polar orthorhombic (Pca21) ZrO2 with Ge on 3.12% of the cation sites and Ti on 3.12% of the cation sites, stress-free, one quasi-random Zr30GeTiO64 cell, uniform polarization reversal with the polar and spacer layers swapping roles by r2SCAN+rVV10 → transition-state volume per cation 33.85 Å3, computed electronic band gap (at the transition state) 3.66 eV
rock salt-type AlN:Be,Ge (4.17% Be, 4.17% Ge, relative to all cations), no applied stress, one SQS realization with cell contents Al₄₄Be₂Ge₂N₄₈ by r2SCAN+rVV10 → average volume per cation 16.43 Å3
wurtzite Al0.67Sc0.33N with Ca on 2.08% of the cation sites and Ti on 2.08% of the cation sites, stress-free, one quasi-random Al30Sc16TiCaN48 cell, uniform polarization reversal through the layered hexagonal structure by r2SCAN+rVV10 → transition-state volume per cation 22.35 Å3, lattice parameter ratio c/a of the transition-state structure 1.298, computed electronic band gap (at the transition state) 1.99 eV
non-polar orthorhombic (Pbcn) Hf0.75Zr0.25O2 with Ti on 6.25% of the cation sites, stress-free, one quasi-random Hf23Zr7Ti2O64 cell by r2SCAN+rVV10 → average volume per cation 36.13 Å3
vacancy-compensated La-doped ZrO₂ in the antipolar Pbca structure, 6.25% La on cation sites, 1.56% V_O on O sites, epitaxially strained to the (111) plane of the polar phase at +1% biaxial strain, in its own lowest-energy orientation, single Zr₃₀La₂O₆₃ SQS by r2SCAN+rVV10 → average volume per cation 34.69 Å3, mean biaxial stress (tension positive) 3.4 GPa
polar o-ZrO₂ with 12.5% of the cations replaced by Ce, epitaxially strained to the (111) plane of the polar phase at 0% biaxial strain, in its own lowest-energy orientation, single Zr₂₈Ce₄O₆₄ SQS by r2SCAN+rVV10 → average volume per cation 34.91 Å3, mean biaxial stress (tension positive) 0.3 GPa
Al/Mo co-substituted Pca2₁ HfO₂ (Al on 12.5% of cation sites, Mo on 6.25% of cation sites), no applied stress, one SQS realization with cell contents Hf₂₆Al₄Mo₂O₆₄ by r2SCAN+rVV10 → average volume per cation 32.74 Å3, mean polar displacement of the anions from their fluorite sites 0.192 Å
antipolar orthorhombic (Pbca) HfO₂ co-doped with 6.25 cat.% Sc and 6.25 cat.% V, no applied stress, one SQS realization with cell contents Hf₂₈Sc₂V₂O₆₄ by r2SCAN+rVV10 → average volume per cation 32.41 Å3